Compound; Symmetry; System; measured; Theory; Remark; Surface energy [J m-2]
GaAlN₂(100) surface; Pmn2₁; film thickness 9.4 Å; -; PET-OMat-S (machine-learned potential); -; 1.96
PdNiGe₂(100) surface; Pmn2₁; film thickness 7.0 Å; -; r2SCAN+rVV10; doubtful: it includes the strain energy of another functional's geometry; 1.59
TiTaC₂(101̄0) surface; R3̄m; film thickness 3.6 Å; -; GGA-PBE; doubtful: it includes the strain energy of another functional's geometry; 3.03
TiVSi₄(010) surface; Amm2; film thickness 7.0 Å; -; GGA-PBE; -; 1.76
rock salt lead(II) telluride(001) surface; Fm3̄m; film thickness 19.3 Å; -; CHGNet 0.3.0 (machine-learned potential); -; 0.08
SnGeO₄(001) surface; P4̄2₁m; film thickness 12.2 Å; -; GGA-PBEsol; -; 2.34
HfTiN2; P-3m1; (10-10) surface, 5.3 Å film; -; GGA-PBEsol; -; 1.79
Sc₂InGaO₆(101̄0) surface; P3̄m1; film thickness 5.8 Å; -; MACE-MPA-0+D3(BJ) (machine-learned potential); -; 1.18
cubic SrF2; Fm-3m; (311) surface, 8.8 Å film; SrF2 (fluorite, Fm-3m): surface energy 0.42 J/m² (controlled cleavage); r2SCAN+D3(BJ)-ATM; -; 1.13
RuIr(101̄0) surface; P3̄m1; film thickness 7.0 Å; -; MACE-MPA-0 (machine-learned potential); -; 2.77
NbSiC2; P63mc; (10-10) surface, 8.2 Å film; -; GGA-PBE; doubtful: it includes the strain energy of another functional's geometry; 1.56
VTaC2; R-3m; (11-20) surface, 4.6 Å film; -; r²SCAN; doubtful: it includes the strain energy of another functional's geometry; 3.51